{"formula": "Ni2GeP", "sg": "Pbcm, orthorhombic", "case": "(100) facet, no spin", "xc": "r2SCAN", "work function [eV]": 4.8}
{"formula": "Hf2GaSi", "sg": "P21/m, monoclinic", "case": "(10-1) facet", "xc": "r2SCAN", "surface energy per unit area [J m⁻²]": 1.8}
{"formula": "Sr2RuNbO6", "sg": "I4/m, tetragonal", "case": "(001) facet", "xc": "r2SCAN", "surface energy per unit area [J m⁻²]": 1.3}
{"formula": "Ag2ZrTeO6", "sg": "R-3, rhombohedral", "xc": "r2SCAN+rVV10", "formation energy per atom [eV/atom]": -1.7}
{"formula": "Sc4FeAl3", "sg": "P4/mmm, tetragonal", "xc": "PBEsol+DMFT at 600 K with a fixed double counting", "minimum of the magnetic-ion character at the VBM and at the CBM (DMFT, 0 if gapless or if the gap is set by a wide band) [%]": 0.00, "mean persistent Fe moment (DMFT) [Bohr magnetons]": 0.28}
{"formula": "CoAlSi", "sg": "P21/m, monoclinic", "case": "(010) facet, no spin", "xc": "r2SCAN", "work function [eV]": 4.8}
{"formula": "sulvanite Cu3NbS4", "sg": "P-43m", "xc": "r2SCAN+rVV10", "net spin moment [μB per atom]": 0.0}
{"formula": "BaMg2Sb2", "sg": "P-3m1", "xc": "AFQMC on cohesion (with the RPA's size correction)", "AFQMC cohesive energy [eV/atom]": 3.108, "correlation share of E_coh [%]": 43}
{"formula": "stannite Ag2CdGeSe4", "sg": "I-42m", "xc": "r2SCAN", "net spin moment [μB per atom]": 0.0}
{"formula": "HfTa3Ga2", "sg": "Fmm2, orthorhombic", "xc": "r2SCAN, at 300 K with vibrations", "vibrationally corrected r²SCAN volume at 300 K [Å³/atom]": 17.43}
{"formula": "popovite (Cu5O2(AsO4)2)", "xc": "r2SCAN", "average volume per atom [Å³/atom]": 12}
{"formula": "CaGeN", "sg": "P4/nmm, tetragonal", "case": "(111) facet", "xc": "r2SCAN", "work function [eV]": 3.1}